Relaxed structures from a DFT study of these cases:
- N on Si's site with added H near the interface of SiO2 on Si(001) (model 2)
- N on Si's site near the interface of SiO2 on Si(001) (model 2)

They can include metastable forms and reference structures, such as a clean host or a free molecule. Learned potentials proposed many of the starting structures, and made any amorphous part.

A periodic cell (H7NO84Si166), relaxed in r2SCAN:
258
Lattice="12.1738 0 0 0 12.1738 0 0.0833 -0.0539 29.9199" pbc="T T T"
H 12.103 8.178 0.067
Si 9.049 6.942 0.213
Si 7.017 10.742 0.55
Si 4.092 5.244 0.664
O 7.832 7.927 0.669
Si 0.915 0.409 0.83
O 8.583 5.568 0.935
H 3.503 1.224 1.128
Si 10.047 3.008 1.109
O 3.841 6.792 1.063
Si 11.142 7.753 1.1
Si 4.889 1.751 1.225
Si 0.01 4.096 1.228
O 2.024 11.421 1.152
Si 10.892 11.642 1.273
Si 7.298 8.836 1.947
O 2.958 9.095 1.894
Si 6.128 0.047 2.221
Si 8.714 4.588 2.243
Si 1.114 2.332 2.313
Si 4.718 3.753 2.37
Si 3.517 7.645 2.419
Si 9.902 1.147 2.498
Si 12.034 6.066 2.473
Si 10.971 9.651 2.477
Si 2.49 10.561 2.464
Si 6.715 4.263 3.544
Si 5.564 7.997 3.512
Si 7.908 0.656 3.648
Si 9.009 9.183 3.632
Si 4.333 11.49 3.626
Si 2.94 3.003 3.689
Si 1.774 6.675 3.715
Si 10.252 5.457 3.832
Si 0.612 10.223 3.841
Si 11.627 1.808 3.892
Si 6.103 6.12 4.9
Si 3.655 1.158 4.987
Si 7.28 2.467 5.006
Si 4.919 9.708 5.029
Si 8.468 10.987 5.032
Si 2.369 4.835 5.059
Si 9.615 7.346 5.057
Si 10.946 3.652 5.171
Si 1.201 8.43 5.18
Si 0.022 12.102 5.152
Si 4.267 5.475 6.317
Si 1.874 0.558 6.435
Si 5.46 1.814 6.373
Si 9.084 3.029 6.437
Si 7.825 6.698 6.41
Si 11.479 7.887 6.444
Si 3.082 9.093 6.418
Si 6.684 10.353 6.424
Si 10.304 11.535 6.427
Si 0.594 4.269 6.495
Si 4.856 3.654 7.726
Si 6.062 -0.008 7.773
Si 9.693 1.191 7.783
Si 1.223 2.396 7.781
Si 8.466 4.87 7.769
Si 12.12 6.088 7.828
Si 3.658 7.268 7.755
Si 7.259 8.521 7.784
Si 10.917 9.721 7.802
Si 2.467 10.917 7.799
Si 7.874 0.59 9.149
Si 11.552 1.771 9.12
Si 3.043 3.032 9.125
Si 6.658 4.248 9.138
Si 1.813 6.712 9.132
Si 5.439 7.917 9.145
Si 9.089 9.104 9.145
Si 0.606 10.324 9.134
Si 10.284 5.464 9.152
Si 4.266 11.546 9.177
Si 10.888 3.594 10.446
Si 3.646 1.209 10.518
Si 7.222 2.402 10.511
Si 2.422 4.87 10.464
Si 6.083 6.106 10.48
Si 9.714 7.302 10.52
Si 1.219 8.527 10.531
Si 8.492 10.933 10.499
Si 12.168 12.132 10.515
Si 4.833 9.714 10.556
Si 0.552 4.239 11.747
Si 9.077 2.96 11.822
Si 4.26 5.497 11.819
Si 1.84 0.549 11.879
Si 7.883 6.736 11.868
Si 11.553 7.922 11.878
Si 6.671 10.368 11.87
Si 10.34 11.478 11.862
Si 5.406 1.843 11.951
Si 3.009 9.115 11.961
Si 1.172 2.434 13.096
Si 8.439 4.818 13.101
Si 12.122 6.029 13.138
Si 9.663 1.103 13.184
Si 7.34 8.607 13.248
Si 4.82 3.751 13.279
Si 3.679 7.242 13.265
Si 10.983 9.711 13.326
Si 5.996 12.145 13.273
Si 2.418 10.943 13.366
Si 11.554 1.729 14.406
Si 10.243 5.416 14.421
Si 2.857 3.241 14.509
Si 1.799 6.479 14.504
Si 7.843 0.511 14.594
Si 6.706 4.327 14.601
Si 5.527 7.959 14.566
Si 9.155 9.162 14.712
Si 0.619 10.282 14.77
Si 4.227 11.589 14.761
N 2.066 4.765 15.396
Si 10.924 3.559 15.683
Si 7.385 2.44 15.843
Si 3.599 1.449 15.943
Si 6.441 6.273 15.933
Si 9.495 7.116 15.871
Si 12.155 0.109 15.999
H 2.92 5.094 15.993
Si 1.244 8.283 16.02
Si 4.852 9.626 16.127
Si 8.495 10.989 16.15
O 7.995 6.678 16.492
Si 0.708 4.367 16.615
Si 4.402 6.158 17.024
Si 11.59 7.202 17.119
Si 10.102 0.298 17.213
Si 5.544 2.037 17.2
Si 9.346 2.611 17.156
Si 1.798 0.883 17.341
O 0.232 5.779 17.28
Si 3.303 8.223 17.343
Si 6.763 9.971 17.535
O 5.419 3.396 18.081
H 2.241 11.922 18.189
O 5.853 0.848 18.256
Si 1.55 3.03 18.35
O 9.135 3.419 18.591
Si 4.344 4.49 18.622
O 11.339 7.615 18.67
O 10.35 10.052 18.819
O 2.955 3.662 18.877
O 2.998 8.549 18.936
Si 5.997 11.599 18.995
Si 10.612 11.587 19.289
Si 7.295 8.457 19.402
O 8.871 8.017 19.515
Si 10.379 8.596 19.505
O 0.466 3.183 19.559
O 6.361 7.13 19.573
O 4.551 11.227 19.634
O 12.151 11.763 19.808
O 4.873 4.963 20.082
Si 8.954 3.193 20.19
O 7.032 11.716 20.238
O 8.036 1.894 20.422
Si 2.965 8.314 20.54
O 9.653 11.959 20.549
H 6.995 9.285 20.59
Si 5.424 6.363 20.666
O 2.416 0.034 20.779
O 10.392 2.876 20.845
O 11.095 8.811 20.932
Si 8.197 0.379 20.96
Si 11.988 2.904 21.012
O 8.273 4.443 20.967
O 4.138 7.295 21.021
O 1.485 7.829 20.981
Si 3.689 11.223 20.993
Si 0.834 0.033 21.12
O 3.191 9.723 21.288
O 0.365 1.501 21.577
Si 0.063 7.991 21.738
O 11.612 6.516 21.891
O 6.332 5.942 21.951
O 0.17 4.012 22.113
O 4.598 11.677 22.242
Si 7.372 4.742 22.297
O 0.631 11.185 22.329
H 8.063 0.296 22.416
O 6.637 3.358 22.735
Si 12.003 5.352 22.925
O 0.205 8.763 23.16
O 8.276 5.192 23.57
Si 0.066 10.328 23.557
O 4.973 1.566 23.734
O 1.145 5.825 23.714
Si 4.617 0 23.773
O 10.705 10.788 23.794
O 10.842 5.225 24.022
Si 6.124 2.624 24.086
O 3.161 11.929 24.432
Si 9.437 4.761 24.619
O 5.72 11.405 24.654
O 9.541 3.15 24.756
O 8.21 10.629 24.775
O 7.319 1.829 24.854
O 0.953 10.591 24.893
O 5.492 3.746 25.049
O 3.235 5.223 24.996
O 5.611 6.351 24.952
O 6.318 8.879 24.955
Si 9.724 11.094 25.041
Si 1.651 5.411 25.177
O 9.654 0.528 25.285
Si 6.733 10.386 25.361
Si 8.817 1.902 25.474
Si 4.742 5.093 25.482
Si 2.394 11.013 25.511
O 0.977 3.979 25.587
Si 6.043 7.598 25.881
O 3.288 9.717 25.889
O 9.203 5.455 26.069
O 1.283 6.613 26.207
O 10.31 10.163 26.224
O 2.917 2.485 26.554
O 7.374 7.243 26.727
O 0.456 1.562 26.816
Si 1.375 2.922 26.758
O 4.843 7.905 26.921
O 2.175 11.782 26.915
O 6.684 10.525 26.994
O 8.739 2.236 27.051
O 4.727 5.143 27.101
H 3.618 2.647 27.194
Si 8.274 6.018 27.272
Si 3.723 8.998 27.284
O 12.02 8.502 27.502
Si 1.092 7.428 27.595
Si 11.132 9.874 27.574
Si 0.903 0.242 27.68
O 7.299 4.808 27.759
O 12.011 11.212 27.844
O 2.425 8.293 27.939
O 5.431 2.909 28.086
O 1.119 3.706 28.133
Si 5.763 4.504 28.147
O 5.509 0.287 28.268
O 4.417 10.051 28.316
Si 5.834 10.859 28.363
O 9.271 0.151 28.509
O 9.142 6.582 28.526
Si 8.859 1.718 28.56
O 0.912 6.283 28.746
O 10.008 9.789 28.766
Si 5.854 1.667 29.053
O 1.249 0.755 29.182
O 7.445 1.813 29.332
Si 1.295 4.786 29.3
O 9.866 2.645 29.419
O 5.473 5.128 29.602
Si 9.385 11.089 29.592
O 2.867 4.709 29.751

A periodic cell (H7NO84Si166, charge +1, net moment 1 μB), relaxed in r2SCAN:
258
Lattice="12.1738 0 0 0 12.1738 0 0.0833 -0.0539 29.9199" pbc="T T T"
H 12.107 8.18 0.067
Si 9.05 6.945 0.213
Si 7.019 10.745 0.547
Si 4.094 5.246 0.663
O 7.835 7.931 0.669
Si 0.917 0.411 0.826
O 8.583 5.573 0.939
H 3.506 1.224 1.132
Si 10.049 3.01 1.105
O 3.846 6.795 1.064
Si 11.144 7.754 1.098
Si 4.892 1.752 1.224
Si 0.012 4.097 1.223
O 2.027 11.423 1.152
Si 10.894 11.644 1.27
Si 7.299 8.839 1.944
O 2.961 9.097 1.896
Si 6.131 0.049 2.219
Si 8.716 4.588 2.241
Si 1.115 2.334 2.309
Si 4.719 3.755 2.369
Si 3.52 7.647 2.418
Si 9.904 1.149 2.495
Si 12.035 6.067 2.47
Si 10.973 9.653 2.474
Si 2.493 10.564 2.462
Si 6.716 4.263 3.542
Si 5.567 7.998 3.51
Si 7.911 0.657 3.646
Si 9.011 9.184 3.63
Si 4.337 11.492 3.623
Si 2.941 3.003 3.686
Si 1.775 6.675 3.711
Si 10.254 5.457 3.83
Si 0.613 10.224 3.839
Si 11.63 1.81 3.889
Si 6.105 6.121 4.897
Si 3.656 1.159 4.984
Si 7.281 2.467 5.004
Si 4.921 9.709 5.026
Si 8.47 10.988 5.03
Si 2.37 4.836 5.056
Si 9.617 7.348 5.054
Si 0.023 12.104 5.149
Si 10.948 3.653 5.168
Si 1.203 8.431 5.176
Si 4.269 5.475 6.312
Si 1.875 0.559 6.432
Si 5.461 1.813 6.37
Si 9.085 3.03 6.434
Si 7.827 6.699 6.406
Si 11.481 7.888 6.441
Si 3.084 9.094 6.413
Si 6.686 10.354 6.421
Si 10.307 11.535 6.425
Si 0.596 4.27 6.492
Si 4.857 3.654 7.72
Si 3.659 7.268 7.749
Si 6.062 -0.009 7.77
Si 9.694 1.191 7.78
Si 1.224 2.397 7.777
Si 8.468 4.871 7.766
Si 12.121 6.089 7.825
Si 7.261 8.522 7.78
Si 10.921 9.722 7.801
Si 2.468 10.917 7.795
Si 7.874 0.589 9.146
Si 11.552 1.772 9.116
Si 3.046 3.031 9.119
Si 6.659 4.248 9.132
Si 10.286 5.464 9.149
Si 1.816 6.712 9.126
Si 5.439 7.917 9.139
Si 9.092 9.104 9.142
Si 0.611 10.326 9.134
Si 4.265 11.545 9.174
Si 10.888 3.595 10.444
Si 3.646 1.21 10.513
Si 7.224 2.404 10.506
Si 2.423 4.869 10.456
Si 6.083 6.106 10.472
Si 9.718 7.302 10.517
Si 1.223 8.524 10.53
Si 8.496 10.933 10.494
Si 12.172 12.136 10.513
Si 4.834 9.711 10.553
Si 0.557 4.235 11.741
Si 9.077 2.957 11.82
Si 4.26 5.493 11.811
Si 1.844 0.554 11.879
Si 5.409 1.837 11.943
Si 7.881 6.737 11.86
Si 11.557 7.923 11.877
Si 6.671 10.371 11.862
Si 10.344 11.481 11.856
Si 3.01 9.118 11.964
Si 1.17 2.438 13.102
Si 8.437 4.822 13.092
Si 12.118 6.02 13.13
Si 9.668 1.103 13.181
Si 7.345 8.61 13.237
Si 4.818 3.746 13.269
Si 3.673 7.233 13.261
Si 10.984 9.714 13.319
Si 6.003 12.146 13.27
Si 2.418 10.946 13.364
Si 11.555 1.726 14.41
Si 10.241 5.414 14.416
Si 2.869 3.226 14.514
Si 1.786 6.482 14.502
Si 7.851 0.506 14.589
Si 6.71 4.304 14.594
Si 5.525 7.981 14.559
Si 9.156 9.172 14.707
Si 0.615 10.293 14.765
Si 4.228 11.598 14.751
N 2.094 4.78 15.439
Si 10.918 3.56 15.678
Si 7.399 2.429 15.847
Si 6.485 6.284 15.88
Si 9.51 7.125 15.853
Si 12.15 0.108 16.007
Si 3.601 1.438 15.955
Si 1.219 8.286 16.01
H 2.877 5.06 16.075
Si 4.865 9.657 16.123
Si 8.501 10.991 16.153
O 8.004 6.686 16.475
Si 0.687 4.364 16.639
Si 11.577 7.201 17.135
Si 10.104 0.291 17.23
Si 5.557 2.02 17.196
Si 9.354 2.606 17.17
Si 4.542 6.277 17.195
Si 1.796 0.869 17.348
O 0.229 5.782 17.298
Si 3.27 8.295 17.324
Si 6.767 9.984 17.54
O 5.422 3.404 18.05
H 2.242 11.913 18.199
O 5.865 0.86 18.28
Si 1.529 3.01 18.359
O 9.131 3.418 18.597
Si 4.349 4.452 18.646
O 11.302 7.613 18.677
O 2.946 3.664 18.84
O 10.309 10.045 18.842
O 2.996 8.54 18.928
Si 6.003 11.604 19.013
Si 10.606 11.576 19.309
Si 7.259 8.447 19.4
O 6.306 7.114 19.526
O 8.832 8.006 19.527
Si 10.342 8.587 19.526
O 0.476 3.172 19.584
O 4.554 11.232 19.634
O 12.151 11.739 19.807
O 4.866 4.947 20.092
Si 8.95 3.191 20.2
O 7.048 11.702 20.245
O 8.03 1.891 20.426
Si 2.95 8.316 20.541
H 6.927 9.25 20.595
O 9.661 11.971 20.569
Si 5.41 6.357 20.675
O 2.411 0.026 20.774
O 10.389 2.871 20.846
O 11.061 8.79 20.948
Si 8.199 0.381 20.978
Si 11.983 2.887 21.035
O 8.268 4.445 20.966
O 4.113 7.276 21.009
O 1.463 7.85 20.963
Si 3.691 11.226 20.999
Si 0.83 0.011 21.125
O 3.205 9.719 21.28
O 0.349 1.475 21.582
Si 12.221 7.98 21.745
O 6.342 5.956 21.938
O 11.625 6.492 21.876
O 0.168 3.989 22.136
O 4.6 11.683 22.241
Si 7.375 4.747 22.303
O 0.637 11.15 22.322
H 8.057 0.302 22.432
O 6.625 3.371 22.733
Si 12.007 5.343 22.933
O 0.191 8.745 23.166
O 8.279 5.2 23.569
Si 12.237 10.313 23.564
O 4.973 1.57 23.73
O 1.151 5.824 23.71
Si 4.618 0.003 23.778
O 10.707 10.787 23.791
O 10.841 5.235 24.023
Si 6.122 2.628 24.089
O 3.159 11.927 24.425
Si 9.438 4.765 24.624
O 9.541 3.154 24.749
O 5.722 11.407 24.651
O 7.323 1.833 24.843
O 8.211 10.632 24.771
O 0.957 10.581 24.891
O 3.239 5.227 24.992
O 5.615 6.352 24.95
O 6.321 8.88 24.952
Si 9.725 11.096 25.041
O 5.495 3.748 25.054
Si 1.655 5.413 25.179
O 9.657 0.532 25.276
Si 6.736 10.386 25.36
Si 8.82 1.905 25.47
Si 4.744 5.096 25.486
Si 2.396 11.011 25.511
O 0.977 3.983 25.585
Si 6.045 7.6 25.881
O 3.294 9.718 25.887
O 9.203 5.458 26.071
O 1.285 6.618 26.202
O 10.312 10.165 26.222
O 2.92 2.494 26.539
O 7.376 7.246 26.727
O 0.457 1.564 26.813
Si 1.377 2.923 26.754
O 4.845 7.906 26.92
O 2.175 11.785 26.911
O 8.74 2.237 27.046
O 6.685 10.527 26.992
O 4.727 5.148 27.104
H 3.615 2.628 27.192
Si 8.274 6.021 27.274
Si 3.725 8.999 27.284
O 12.021 8.503 27.5
Si 1.093 7.431 27.593
Si 11.133 9.876 27.572
Si 0.903 0.244 27.677
O 7.3 4.81 27.759
O 12.012 11.214 27.843
O 2.426 8.295 27.938
O 5.431 2.911 28.084
O 1.127 3.706 28.131
Si 5.764 4.505 28.148
O 5.51 0.289 28.267
O 4.418 10.052 28.316
Si 5.834 10.861 28.36
O 9.273 0.153 28.505
O 9.144 6.583 28.527
Si 8.861 1.72 28.556
O 0.912 6.284 28.742
O 10.009 9.79 28.764
Si 5.856 1.669 29.05
O 1.252 0.756 29.179
O 7.447 1.815 29.329
Si 1.299 4.788 29.295
O 9.867 2.646 29.416
O 5.476 5.127 29.605
Si 9.386 11.09 29.587
O 2.868 4.713 29.754

A periodic cell (H7NO84Si166, charge +1, net moment 1 μB), relaxed in r2SCAN:
258
Lattice="12.1738 0 0 0 12.1738 0 0.0833 -0.0539 29.9199" pbc="T T T"
H 12.123 8.179 0.074
Si 9.059 6.94 0.21
Si 7.019 10.741 0.546
Si 4.104 5.247 0.666
O 7.849 7.929 0.676
Si 0.923 0.407 0.828
O 8.594 5.57 0.94
H 3.51 1.223 1.142
Si 10.055 3.007 1.105
O 3.861 6.795 1.075
Si 11.155 7.751 1.099
Si 4.897 1.75 1.226
Si 0.02 4.095 1.223
O 2.03 11.42 1.163
Si 10.898 11.641 1.274
Si 7.307 8.839 1.945
O 2.967 9.095 1.91
Si 6.136 0.045 2.22
Si 8.723 4.587 2.243
Si 1.121 2.331 2.311
Si 4.726 3.753 2.371
Si 3.53 7.646 2.427
Si 9.908 1.146 2.497
Si 12.044 6.064 2.473
Si 10.977 9.65 2.477
Si 2.497 10.562 2.472
Si 6.722 4.262 3.545
Si 5.578 7.997 3.523
Si 9.018 9.183 3.64
Si 4.345 11.492 3.633
Si 7.916 0.655 3.65
Si 2.948 3.002 3.688
Si 1.781 6.671 3.72
Si 10.262 5.454 3.833
Si 11.635 1.809 3.892
Si 0.615 10.223 3.851
Si 6.112 6.118 4.905
Si 3.66 1.158 4.99
Si 7.284 2.465 5.007
Si 4.928 9.709 5.034
Si 8.475 10.989 5.037
Si 2.379 4.832 5.063
Si 9.624 7.345 5.06
Si 10.953 3.651 5.173
Si 1.211 8.429 5.183
Si 0.025 12.104 5.157
Si 4.276 5.472 6.32
Si 1.883 0.558 6.44
Si 5.469 1.81 6.378
Si 9.09 3.027 6.438
Si 7.834 6.696 6.415
Si 11.485 7.883 6.449
Si 3.091 9.092 6.426
Si 6.694 10.356 6.433
Si 10.312 11.535 6.439
Si 0.602 4.266 6.497
Si 4.861 3.649 7.728
Si 6.063 -0.01 7.783
Si 9.693 1.193 7.791
Si 1.228 2.395 7.784
Si 8.474 4.867 7.772
Si 12.13 6.086 7.831
Si 3.666 7.262 7.759
Si 7.265 8.522 7.787
Si 10.926 9.72 7.808
Si 2.473 10.916 7.802
Si 11.561 1.77 9.124
Si 3.053 3.027 9.129
Si 6.665 4.244 9.14
Si 1.821 6.706 9.136
Si 5.444 7.913 9.148
Si 9.094 9.103 9.149
Si 0.619 10.316 9.14
Si 7.881 0.591 9.165
Si 10.29 5.458 9.153
Si 4.272 11.539 9.19
Si 3.647 1.203 10.523
Si 7.214 2.405 10.525
Si 10.895 3.592 10.452
Si 2.428 4.862 10.464
Si 6.088 6.1 10.479
Si 9.72 7.3 10.516
Si 1.228 8.519 10.537
Si 8.497 10.932 10.509
Si 12.173 12.128 10.511
Si 4.831 9.7 10.568
Si 9.088 2.954 11.831
Si 0.567 4.227 11.757
Si 4.267 5.489 11.821
Si 1.845 0.536 11.88
Si 7.887 6.729 11.867
Si 11.552 7.918 11.869
Si 6.67 10.365 11.873
Si 10.356 11.477 11.866
Si 5.402 1.848 11.972
Si 3.011 9.093 11.984
Si 1.193 2.417 13.099
Si 8.439 4.815 13.106
Si 12.132 6.034 13.124
Si 9.672 1.101 13.19
Si 7.349 8.602 13.245
Si 4.794 3.754 13.301
Si 3.666 7.211 13.285
Si 11 9.709 13.318
Si 5.996 12.143 13.275
Si 2.421 10.933 13.368
Si 11.572 1.728 14.416
Si 10.272 5.39 14.419
Si 1.803 6.365 14.545
Si 7.852 0.498 14.591
Si 2.811 3.316 14.563
Si 6.712 4.311 14.61
Si 5.533 7.962 14.563
Si 9.169 9.165 14.698
Si 0.629 10.263 14.774
Si 4.221 11.609 14.76
N 1.93 4.716 15.309
Si 10.909 3.537 15.712
Si 7.377 2.416 15.845
H 4.039 5.611 15.848
Si 9.549 7.123 15.836
Si 3.575 1.463 15.94
Si 6.529 6.292 15.93
Si 12.154 0.091 16.002
Si 1.255 8.243 16.003
Si 4.861 9.651 16.114
Si 8.504 10.977 16.149
O 8.055 6.698 16.485
Si 0.743 4.369 16.576
Si 4.516 6.208 17.131
Si 11.61 7.185 17.129
Si 10.105 0.277 17.222
Si 5.531 2.008 17.194
Si 9.331 2.583 17.167
Si 1.794 0.864 17.346
O 0.226 5.754 17.278
Si 3.295 8.271 17.328
Si 6.767 9.967 17.528
O 5.412 3.378 18.067
H 2.238 11.902 18.192
O 5.852 0.835 18.26
Si 1.528 3.018 18.33
O 9.103 3.389 18.597
Si 4.339 4.439 18.649
O 11.294 7.586 18.668
O 10.312 10.027 18.825
O 2.94 3.646 18.862
O 3.041 8.534 18.933
Si 6.001 11.586 19
Si 10.607 11.557 19.298
Si 7.257 8.436 19.393
O 0.449 3.188 19.539
O 6.295 7.111 19.52
O 8.829 7.996 19.529
Si 10.342 8.57 19.512
O 4.559 11.208 19.633
O 12.152 11.717 19.803
O 4.863 4.946 20.089
Si 8.942 3.175 20.201
O 7.05 11.69 20.228
O 8.029 1.876 20.454
Si 2.962 8.308 20.542
H 6.926 9.246 20.585
O 9.662 11.95 20.558
Si 5.409 6.351 20.674
O 2.416 0.014 20.764
O 10.387 2.87 20.84
O 1.468 7.844 20.945
O 11.066 8.785 20.932
Si 8.201 0.356 20.974
Si 11.985 2.896 20.999
O 8.264 4.433 20.964
O 4.118 7.27 21.027
Si 3.694 11.214 20.994
Si 0.835 0.012 21.109
O 3.204 9.71 21.291
O 0.364 1.487 21.54
Si 12.228 7.981 21.729
O 6.345 5.952 21.936
O 11.627 6.497 21.879
O 0.175 3.994 22.105
O 4.601 11.68 22.237
Si 7.375 4.742 22.3
O 0.635 11.18 22.33
H 8.056 0.252 22.428
O 6.622 3.37 22.739
Si 12.012 5.336 22.919
O 0.206 8.755 23.146
O 8.282 5.193 23.567
Si 0.069 10.318 23.556
O 4.972 1.565 23.733
O 1.154 5.811 23.707
Si 4.619 -0.002 23.773
O 10.709 10.778 23.794
O 10.848 5.216 24.012
Si 6.122 2.623 24.09
O 3.161 11.92 24.425
Si 9.444 4.758 24.617
O 5.723 11.401 24.649
O 7.323 1.826 24.845
O 9.543 3.147 24.755
O 8.213 10.625 24.773
O 0.958 10.574 24.89
O 3.239 5.219 25.001
O 5.617 6.344 24.954
O 6.321 8.875 24.953
Si 9.727 11.089 25.04
O 5.495 3.739 25.063
Si 1.654 5.405 25.176
O 9.657 0.524 25.281
Si 6.736 10.382 25.357
Si 8.82 1.897 25.47
Si 4.745 5.089 25.489
Si 2.397 11.004 25.507
O 0.978 3.976 25.591
Si 6.048 7.594 25.881
O 3.296 9.711 25.886
O 9.211 5.455 26.066
O 1.282 6.611 26.2
O 10.312 10.162 26.227
O 2.923 2.474 26.543
O 7.381 7.242 26.726
O 0.461 1.558 26.82
Si 1.383 2.916 26.755
O 4.851 7.901 26.923
O 2.177 11.774 26.91
O 8.738 2.229 27.049
O 6.685 10.524 26.991
O 4.73 5.143 27.108
H 3.624 2.635 27.183
Si 8.282 6.018 27.268
Si 3.727 8.992 27.281
O 12.024 8.498 27.504
Si 1.095 7.425 27.589
Si 11.137 9.871 27.573
Si 0.909 0.236 27.677
O 7.308 4.808 27.76
O 12.014 11.209 27.849
O 2.429 8.287 27.936
O 5.439 2.91 28.09
O 1.143 3.699 28.136
Si 5.772 4.505 28.149
O 5.51 0.286 28.27
O 4.419 10.046 28.316
Si 5.832 10.858 28.355
O 9.279 0.148 28.512
O 9.149 6.58 28.525
Si 8.863 1.715 28.557
O 0.914 6.279 28.741
O 10.015 9.785 28.769
Si 5.86 1.666 29.051
O 1.261 0.746 29.182
O 7.451 1.807 29.335
Si 1.307 4.786 29.294
O 9.87 2.643 29.418
O 5.485 5.127 29.608
Si 9.391 11.084 29.589
O 2.874 4.719 29.761
